First-principles data

Calculations on a neutral Ga-on-S antisite (site 1 of 2) in Y4GaAsS2 (P2/m) (32-atom cell) with r²SCAN yield a density of states within about 0.4 eV of the Fermi energy of 0.384 states/eV per atom.
Calculations on a neutral Zn vacancy in HfTiZn2 (Fm-3m) (32-atom cell) with GGA-PBEsol yield a density of states within about 0.4 eV of the Fermi energy of 0.754 states/eV per atom.
With r2SCAN+SOC, we obtain for germanium substituting for indium in AuHfIn (P-6m2) (site fraction 1/12) (remark: doubtful) a density of states within about 0.4 eV of the Fermi energy of 0.416 states/eV per atom.
With OFR2, we obtain for palladium substituting for aluminum in AlC2Zr3 MAX phase (site fraction 1/6) a density of states within about 0.4 eV of the Fermi energy of 0.337 states/eV per atom.
Calculations on lutetium substituting for yttrium in La3Sb4Y (Cmmm) (site fraction 1/4) with r2SCAN+SOC yield a density of states within about 0.4 eV of the Fermi energy of 0.125 states/eV per atom.
With HSE, we obtain for a neutral iron-on-silicon antisite defect in Fe4ScSi2 (P42/mnm) (supercell of 28 atoms) a density of states within about 0.4 eV of the Fermi energy of 0.412 states/eV per atom, a spin polarization ratio near the Fermi energy of -17.04 %, a total spin moment per cell of 42.16 μ_B and a maximum atom-resolved spin moment of 2.838 μ_B.
With BEEF-vdW, we obtain for Si substituting for Ga (site 1 of 3) in MnGa (R-3m) (1 in 13) a density of states within about 0.4 eV of the Fermi energy of 0.668 states/eV per atom, a spin polarization ratio near the Fermi energy of -0.92 % and a maximum atom-resolved spin moment of 2.696 μ_B.
Calculations on a neutral O interstitial in VGa2O4 (Imma) (28-atom cell) with HSE yield a density of states within about 0.4 eV of the Fermi energy of 0.015 states/eV per atom, a total spin moment per cell of 0.000 μ_B and a maximum atom-resolved spin moment of 2.266 μ_B.
Calculations on C6Cr23 (Fm-3m) with WC yield a density of states within about 0.4 eV of the Fermi energy of 0.844 states/eV per atom.
With r²SCAN, we obtain for a neutral Al vacancy in UPd2Al3 (P6/mmm) (36-atom cell) (remark: not the ground state) a density of states within about 0.4 eV of the Fermi energy of 0.683 states/eV per atom, a spin polarization ratio near the Fermi energy of 41.01 %, a total spin moment per cell of 14.98 μ_B and a maximum atom-resolved spin moment of 2.375 μ_B.
With GGA-PBEsol, we obtain for the neutral boron interstitial in ClCu6InO8 (Fm-3m) (supercell of 32 atoms) a density of states within about 0.4 eV of the Fermi energy of 0.431 states/eV per atom.
Calculations on a neutral Rh vacancy in LaZnRhGe2 (I-4m2) (25-atom cell) with GGA-PBEsol yield a density of states within about 0.4 eV of the Fermi energy of 0.441 states/eV per atom.
With MS0, we obtain for Pt2Si3W (Pmc21) a density of states within about 0.4 eV of the Fermi energy of 0.189 states/eV per atom.
With r2SCAN+rVV10+SOC, we obtain for gallium substituting for boron in BCaNi3Pd (P6/mmm) (site fraction 1/6) a density of states within about 0.4 eV of the Fermi energy of 0.563 states/eV per atom.
With HSE, we obtain for a neutral copper vacancy (site 2 of 2) in Cu3Pd2 (C2/m) (supercell of 30 atoms) a density of states within about 0.4 eV of the Fermi energy of 0.207 states/eV per atom.
Calculations on a neutral technetium vacancy in Cl2F2Tc (Cmmm) (supercell of 30 atoms) with HSE yield a density of states within about 0.4 eV of the Fermi energy of 0.310 states/eV per atom.
Calculations on a neutral tungsten vacancy (site 1 of 2) in CoRu5W2 (Amm2) (supercell of 32 atoms) with GGA-PBEsol yield a density of states within about 0.4 eV of the Fermi energy of 0.957 states/eV per atom.
With SCAN+rVV10, we obtain for a neutral gold-on-magnesium antisite defect in AuInMg (P-62m) (supercell of 27 atoms) a density of states within about 0.4 eV of the Fermi energy of 0.297 states/eV per atom.
Calculations on a neutral rubidium vacancy in Fe2RbTe3 (Cmcm) (supercell of 24 atoms) with r²SCAN yield a density of states within about 0.4 eV of the Fermi energy of 0.428 states/eV per atom, a total spin moment per cell of 0.001 μ_B and a maximum atom-resolved spin moment of 2.873 μ_B.
With r2SCAN+SOC, we obtain for Hg substituting for In in Y5InGa2 (Fmmm) (1 in 4) a density of states within about 0.4 eV of the Fermi energy of 0.836 states/eV per atom.
With HSE12s, we obtain for MoNTa (P4/nmm) a density of states within about 0.4 eV of the Fermi energy of 0.227 states/eV per atom.
Calculations on a neutral Ta-on-W antisite (6-fold site) in TaW2MoAs6 (Cm) (30-atom cell) with MS-PBEl yield a density of states within about 0.4 eV of the Fermi energy of 0.413 states/eV per atom.
Calculations on AlTi3V2 (Cmmm) with r2SCAN+D3(BJ) yield a density of states within about 0.4 eV of the Fermi energy of 1.374 states/eV per atom.
With optB88-vdW, we obtain for a neutral Zr-on-Pd antisite (site 1 of 4) in YZr2Pd9 (P4/mmm) (24-atom cell) a density of states within about 0.4 eV of the Fermi energy of 0.439 states/eV per atom.
Calculations on aluminum substituting for gold in Au4Ti (I4/m) (4.17% Al substitution) with r²SCAN (remark: doubtful: the average over energy may be far from the value at the Fermi level itself, and can even change the other way) yield a density of states within about 0.4 eV of the Fermi energy of 0.686 states/eV per atom.
Calculations on Hf2RhRu (Fm-3m) with r2SCAN+SOC yield a density of states within about 0.4 eV of the Fermi energy of 0.700 states/eV per atom.
Calculations on hafnium substituting for niobium (site 2 of 4) in CMoN4Nb4 (P3m1) (site fraction 1/16) with TM yield a density of states within about 0.4 eV of the Fermi energy of 0.227 states/eV per atom.
Calculations on hafnium substituting for tungsten in CoPt2W (I4/mmm) (site fraction 1/9) with r2SCAN+rVV10 yield a density of states within about 0.4 eV of the Fermi energy of 0.861 states/eV per atom, a spin polarization ratio near the Fermi energy of -37.70 %, a total spin moment per cell of 13.61 μ_B and a maximum atom-resolved spin moment of 1.733 μ_B.
Calculations on Ir9NiV2 (P4/mmm) with mBEEF yield a density of states within about 0.4 eV of the Fermi energy of 0.837 states/eV per atom.
With r2SCAN+D3(BJ)-ATM, we obtain for chlorine substituting for carbon in AlCNNb (P3m1) (site fraction 1/9) a density of states within about 0.4 eV of the Fermi energy of 0.317 states/eV per atom.
With HISS, we obtain for a neutral chlorine vacancy (site 3 of 3) in AlCl5Y4 (P-1) (supercell of 30 atoms) a density of states within about 0.4 eV of the Fermi energy of 0.268 states/eV per atom.
Calculations on Cu substituting for Ru in TbRuGa3 (Pm-3m) (1 in 6) with HSE yield a density of states within about 0.4 eV of the Fermi energy of 0.291 states/eV per atom, a spin polarization ratio near the Fermi energy of -0.25 %, a total spin moment per cell of 36.56 μ_B and a maximum atom-resolved spin moment of 6.062 μ_B.